First-principles data

compound; symmetry; system; method; remark; result
CNH* dissociation into NH* and C* on Ir(111); -; -; RPBE//rev-vdW-DF2; -; activation barrier relative to the adsorbed reactant 2.21 eV
clean amorphous InGaZnO4; -; "surface O atom (bonded to Ga, and to C of the adsorbate; 0.1 Å above the adsorbate-free surface's top heavy atom) beside intact adsorbed hexafluorobutadiene, coverage 0.86 × 10¹⁴ cm⁻²"; r2SCAN+rVV10; "one small patch, and a learned potential made the glass; a bond of the surface opens"; "internuclear distance of the oxygen-gallium bond 1.83 angstrom; O(surface)-C(adsorbate) bond distance 1.32 angstrom"
amorphous In-Ga-Zn oxide (In:Ga:Zn = 4:2:3); -; O atom (bonded to 1 In and 2 Ga at 1.86 to 2.18 Å), defect-free, quenched sample 3; HSE06 on r2SCAN geometries; "such values missed their lab check; a learned potential made the glass"; ¹⁷O quadrupole coupling constant (C_Q) 5.18 MHz
α-cristobalite SiO2(101) with 4.9 single silanols per nm²; -; "reaction O-GaEt2* → O-GaHEt* + CH2=CH2 (β-hydride elimination; following O-H* + GaEt3 → O-GaEt2* + C2H6; the grafted Ga is bonded to one O and one OH of the surface), 1.63 nm² cell"; r2SCAN+rVV10; -; "R(Ga-H) in the transition-state geometry, new bond 1.66 angstrom; transition-state interatomic distance of the C–H bond broken in the reaction 1.70 angstrom; transition-state interatomic distance of the Ga–C bond broken in the reaction 2.09 angstrom; lower bound on the TS imaginary frequency 720 cm^-1"
Al; Fm-3m; isolated [111] wire in vacuum, 2.1 nm in diameter,, longitudinal transport at 300 K, 151 atoms per period; PBEsol on rescaled r2SCAN geometries; "not checked against measurements; the k-mesh may miscount a channel"; "ballistic Landauer conductance at μ − E_F = -0.2 eV 28.9 G₀; ballistic Landauer conductance at μ − E_F = -0.1 eV 31.6 G₀; ballistic Landauer conductance at μ − E_F = +0.1 eV 33.4 G₀; ballistic Landauer conductance at μ − E_F = +0.2 eV 31.0 G₀"
hydroxylated monoclinic ZrO2(-111) surface (4.5 bridging OH/nm²); -; "surface Zr atom (bonded to 6 O; 1.4 Å below the adsorbate-free surface's top heavy atom) beside the adsorbed product of the step OH* + MeSO3H → O3SMe* + H2O, coverage 0.75 × 10¹⁴ cm⁻²"; r2SCAN ΔSCF on r2SCAN+rVV10 geometries; "its lab check passed, but had no case like this; its calibration, in a metal, may not carry over; the product may have lower forms; less sure for a transition metal in a compound"; Zr 3d5/2 BE (vs. E_vac of the adsorbate-free surface, one-point calibration to experiment) 186.49 eV
pair of neutral Mg and Ti atoms in vacuum; -; pair energy minus the sum of the isolated-atom energies, lowest state found; scalar-relativistic PBE0; not checked against measurements; "energy relative to the separated atoms at R = 0.15 Å 9349.8 eV; energy relative to the separated atoms at R = 0.2 Å 5350.7 eV; energy relative to the separated atoms at R = 0.25 Å 3357.6 eV; energy relative to the separated atoms at R = 0.3 Å 2277.8 eV; energy relative to the separated atoms at R = 0.35 Å 1623.7 eV; energy relative to the separated atoms at R = 0.4 Å 1141.2 eV"
gaseous SiBr2Cl2; -; -; PBE0-D3(BJ); -; "permanent electric dipole moment 0.20 D; ε_HOMO -8.80 eV; computed HOMO-LUMO gap (E_LUMO − E_HOMO) 7.43 eV; ZPE 16.5 kJ mol⁻¹; S_m° (T = 298 K) 369 J/(mol K)"
gas-phase reaction SiH2(SMe2) → SiH2 + Me2S; -; -; a collision-limit estimate on ωB97M(2)//PBE0-D3(BJ); not checked against measurements; "log10 of the upper limit to the high-pressure-limit rate constant (s⁻¹) at 200 °C 5.0; log10 of the upper limit to the high-pressure-limit rate constant (s⁻¹) at 300 °C 7.1; log10 of the upper limit to the high-pressure-limit rate constant (s⁻¹) at 400 °C 8.5"
reaction step from Zn(C2H5)* and RhF6* to Zn(C2H5)F* and RhF5* on the Rh(111) facet; -; -; harmonic transition-state theory on RPBE//rev-vdW-DF2; "the saddle is only one stage's, and another may be higher; DFT didn't follow the whole path"; "log10 of the forward rate constant in s⁻¹ at 200 °C, per site at unit coverages 9.8; log10 of the forward rate constant in s⁻¹ at 300 °C, per site at unit coverages 10.1; log10 of the forward rate constant in s⁻¹ at 400 °C, per site at unit coverages 10.3"
Al2Ti; Cmmm; Al-on-Ti antisite (Al_{Ti}), a < b setting; RPBE + dilute-defect thermodynamics with r2SCAN vibrations; not checked against measurements; "log10 of the equilibrium defect concentration per lattice site at 400 °C in the stoichiometric crystal -7.8; log10 of the equilibrium defect site fraction (per lattice site) at 400 °C, 0.2 at.% Al excess -2.7; log10 of the equilibrium defect site fraction (per lattice site) at 400 °C, 0.2 at.% Ti excess -12.8"
wurtzite-structure GaN with 8.33% of its cation sites occupied by B; -; (0001) film, +3% epitaxial strain, one Ga44B4N48 SQS supercell; DFT (LDA); not checked against measurements; longitudinal sound velocity v_33^D 8.00 km/s
reaction [Si(C2H4NO2)(OH)4]⁻ + C2H5NO2 ⇌ [Si(C2H4NO2)2(OH)3]⁻ + H2O in aqueous solution; -; ligand, in any protonation state: glycinate; ωB97M-V/SMD//B3LYP-D4 with 12 explicit outer waters plus a DLPNO-CCSD(T) correction found without them; not checked against measurements, and ωB97M-V/SMD's mean absolute error on binding constants is 1.8 log units; log K at 25 °C -4.7
ZrSi2; Cmcm; (100) surface plane, axes: 3.7 × 14.8 × 3.7 Å; rev-vdW-DF2; not checked against measurements; specific surface energy 2.1 J m⁻²
4H-SiC; -; C-C pair (C_{i}–C_{i}), 4H polytype, charge 0, Cs symmetry, local vibrational mode: the 2nd highest of 7, shared by the defect's C and C; DFT-r2SCAN; -; "ω_harm 1380 cm^-1; harmonic wavenumber for ¹²C → ¹³C isotopic substitution at both C sites of the defect 1335 cm^-1; harmonic LVM frequency ω with ¹³C instead of ¹²C at one neighbour 1.42 Å from the defect C atom 1375 cm^-1"
pair of neutral Fe and Cd atoms in vacuum; -; most stable electronic state found, plus sign indicates excess positive charge on the Cd side; scalar-relativistic r2SCAN; -; "electric dipole moment at an internuclear distance of 1.3 Å -1.03 D; electric dipole moment at an internuclear distance of 1.4 Å -2.07 D; electric dipole moment at an internuclear distance of 1.5 Å 0.18 D; electric dipole moment at an internuclear distance of 1.6 Å 0.15 D; electric dipole moment at an internuclear distance of 1.8 Å -0.38 D; electric dipole moment at an internuclear distance of 2 Å -0.34 D"
amorphous Al2O3 with 7.2×10¹⁴ OH/cm²; -; reaction Ru(chd)(CO)3 → Ru(chd)(CO)2* + CO (Ru(chd)(CO)3 = tricarbonyl(1,3-cyclohexadiene)ruthenium), surface cell area 1.11 nm², p = 10 Pa; transition-state theory on ωB97M-V//r2SCAN+rVV10; "r2SCAN+rVV10 missed its lab check on sticking probabilities; one patch of a glass that a learned potential made; other bonds change too; the slab has a lower form"; "Arrhenius E_a of the reaction from the adsorbed state at 250 °C 1.55 eV; log10(k/s⁻¹) from the adsorbed state at 250 °C -1.5; log k_b (base 10, backward reaction, s⁻¹) at 250 °C 4.0; base-10 logarithm of the reactive sticking coefficient, 250 °C -11.6"
InAs; -; Fe at the In position (Fe_{In}), neutral defect with 5 unpaired electrons, concentration 1 × 10²⁰ cm⁻³; HSE06 (partly with r2SCAN force constants) + T-matrix and Boltzmann transport; "the same calculation in r2SCAN missed its lab check; leaves out scattering by the defect's spin or reorientation"; "average phonon-defect scattering rate at 0.5 THz due to the mass difference only 0.014 ns⁻¹; average phonon-defect scattering rate at 1 THz due to the mass difference only 0.32 ns⁻¹; average phonon-defect scattering rate at 1.5 THz due to the mass difference only 3.7 ns⁻¹; average phonon-defect scattering rate at 2 THz due to the mass difference only 22 ns⁻¹"
the gas-phase dissociation SiMe2(SiH3) → SiMe(SiH3) + CH3; -; -; r2SCAN-D4//ωB97X-D3(BJ); not checked against measurements; ΔE_diss(0 K) 2.96 eV
gas-phase ion-pair formation e⁻ + Ta(NtBu)(NH2)2 → Ta(NH2)2⁻ + NtBu⁺ (rearranged) + e⁻; -; -; ωB97M-V//ωB97X-D3(BJ); not checked against measurements; minimum energy thermochemically required for the reaction at 0 K 11.66 eV
the gas-phase dissociative electron attachment e⁻ + SnCl4(OH2) → SnCl3(OH2) + Cl⁻; -; -; PBE0-D3(BJ)//ωB97X-D3(BJ); not checked against measurements; minimum energy thermochemically required for the reaction at 0 K -0.15 eV
gas-phase oxidative addition Ru(cymene) + H2O → RuH(cymene)(OH); -; cymene: p-cymene; ωB97M-V//ωB97X-D3(BJ) (ωB97X-V for some structures); this method missed its lab check on activation energies; ΔH‡(298 K) relative to separated reactants on the singlet surface 27.7 kJ mol⁻¹
tetragonal (P4mm) BaTiO3(001) sandwiched between short-circuited Ir(001) electrodes; -; 17 cation planes thick, ending in BaO, fcc Ir strained to fit the film, abrupt single-domain model; LDA on r2SCAN+rVV10 geometries; "the same calculation in r2SCAN+rVV10 missed its lab check; carriers spilled into the film in r2SCAN+rVV10, so barriers and fields reflect a pinned band edge, not the interface; includes any change in the interface's bonding"; change in electron barrier height on polarisation reversal (pointing away from the electrode minus towards it) -0.79 eV
gas-phase dissociative electron attachment e⁻ + GeMe3(NHMe) → GeMe2(NHMe) + CH3⁻; -; -; ωB97M-V//ωB97X-D3(BJ); not checked against measurements; minimum energy thermochemically required for the reaction at 0 K 3.26 eV